Calculated properties

Within r2SCAN+rVV10//rev-vdW-DF2, *SiH(CH3)3 → *Si(CH3)3 + *H on Ru(0001) predosed with oxygen to 9.8 atoms nm⁻² (cell cross-section 1.02 nm^2) (remark: the same calculation in rev-vdW-DF2 missed its lab check on clean surfaces' barriers; any barrier to entering the layer is left out) is found to have an ETS relative to the gas-phase reactant of -1.28 eV.
cubic SrTiO3 (Pm-3m) doped with Ce on 3.7% of the Ti sites (6.2×10²⁰ cm⁻³) (neutral dopants in a periodic supercell, undoped r2SCAN lattice parameters, without SOC) was studied in LAK on r2SCAN geometries (remark: not checked against measurements; forms that distort the whole host were lower), where its doping-induced energy shift of the bottom level of the split CB edge manifold equals 0.027 eV, its CB-edge spectral weight in the lowest split level equals 82 %, its energy shift on doping of the second-lowest component of the split conduction band minimum equals 0.340 eV and its spectral weight carried by the second-lowest level arising from the conduction-band-edge splitting equals 15 %.
Within HSE06 on r2SCAN geometries, an O atom (bonded to 2 Ga and 1 Zn; 2.71 Å from the defect) at an O vacancy holding one H (charge -1; as H on metal; the missing O was bonded to 2 Ga and 1 Zn; nearest metals Ga at 1.2 Å, Ga at 1.7 Å, Zn at 2.7 Å, Ga at 3.5 Å and Zn at 3.6 Å) in amorphous oxide of Ga and Zn in the atomic ratio 1:1 (remark: such values missed their lab check; a learned potential made the glass; metals trap two of the electrons) is found to have a NQCC C_Q for ¹⁷O of 5.66 MHz.
An ordered monolayer of the amine C8H19N (R-NH2 → RNH2*, R = octyl) on bare AlN(10-10) was studied in rev-vdW-DF2 (remark: this kind of calculation missed its lab check; at one density or more, protons moved, so the layer isn't quite the equation's product), where its SAM packing density with the lowest energy per adsorbate (2.59 vs 3.24 vs 4.32) equals 2.59 molecules/nm².